[hybrid DFT (HSE06)] wurtzite gallium(III) nitride, Mn_Ga–V_N, charge 0, spin 5/2, about Cs symmetry, nucleus: Ga with 4 N at 1.92 to 1.96 Å, 3.29 Å from the atom with the most spin, mean of 2 alike (remark: the isotropic part lacks core polarization): principal ⁶⁹Ga hyperfine value (smallest in size) = 8.79 MHz, principal ⁶⁹Ga hyperfine value (middle in size) = 9.23 MHz, principal ⁶⁹Ga hyperfine value (largest in size) = 11.0 MHz
[hybrid DFT (HSE06)] beta-Ga2O3 (space group C2/m), Al on Ga's site next to Ca on Ga's site, charge 0, spin 1/2, on the Ga site with 6 O at a mean 2.00 Å and the Ga site with 6 O at a mean 2.00 Å, about C1 symmetry, nucleus: Ga with 4 O at 1.81 to 1.92 Å, 1.92 Å from the atom with the most spin (remark: the isotropic part lacks core polarization): principal ⁶⁹Ga hyperfine value (smallest in size) = -66.1 MHz, principal ⁶⁹Ga hyperfine value (middle in size) = -70.5 MHz, principal ⁶⁹Ga hyperfine value (largest in size) = -73.2 MHz
[hybrid DFT (HSE06)] zinc-blende GaAs (space group F-43m), N on As's site next to S on As's site, charge 0, spin 1/2, about Cs symmetry, nucleus: Ga with 4 As at 2.45 to 2.47 Å, 4.36 Å from the atom with the most spin, mean of 2 alike (remark: this charge is never the stable one; probably depends on the cell's size; the isotropic part lacks core polarization): principal ⁶⁹Ga hyperfine value (smallest in size) = 85.7 MHz, principal ⁶⁹Ga hyperfine value (middle in size) = 87.3 MHz, principal ⁶⁹Ga hyperfine value (largest in size) = 94.8 MHz